Within DFT (r2SCAN), Mo1 Ta2 (I4/mmm, no. 139) is found to have a minimum Ta–Mo interatomic distance of 2.77 Å. Within DFT (r2SCAN), Ge2 Pd6 Sb1 (P-62m, no. 189) is found to have a number of electrons in occupied 5s states per Sb atom of 1.5, a band center ε_5s − EF of occupied Sb states of -10.69 eV, a number of electrons in occupied 5p states per Sb atom of 3.3 and a band center ε_5p − EF of occupied Sb states of -4.90 eV.